DFT results

Si(100)-(2×1), with one H on each dimer atom, reaction Si-H* + Ru(EtCp)(dmpd) → Si-Ru(EtCp)* + Hdmpd (Ru(EtCp)(dmpd) = (2,4-dimethylpentadienyl)(ethylcyclopentadienyl)ruthenium), 1.18 nm² cell by rev-vdW-DF2//r2SCAN+rVV10 (remark: r2SCAN+rVV10 missed its lab check on barriers; crowded by its periodic images) -> activation barrier (from the adsorbed state) 1.55 eV, transition-state energy (relative to the separated reactants) 0.93 eV
alpha-cristobalite SiO2 (101) surface, single silanol coverage 4.9 /nm², reaction O-Hf(C5H5)(OH)2* + H2O → O-Hf(OH)3* + CpH (co-reactant's ligand exchange; following O-H* + HfCp(NMe2)3 → O-Hf(C5H5)(NMe2)2* + HNMe2 and then O-Hf(C5H5)(NMe2)2* + H2O → O-Hf(C5H5)(NMe2)(OH)* + HNMe2 and then O-Hf(C5H5)(NMe2)(OH)* + H2O → O-Hf(C5H5)(OH)2* + HNMe2; the grafted Hf is bonded to one O of the surface), surface cell area 1.63 nm² by rev-vdW-DF2//r2SCAN+rVV10 (remark: r2SCAN+rVV10 missed its lab check on barriers; a higher saddle may lie on the way) -> activation barrier (from the adsorbed state) 1.24 eV, transition-state energy (relative to the separated reactants) 0.53 eV, reverse barrier (from the adsorbed products) 0.59 eV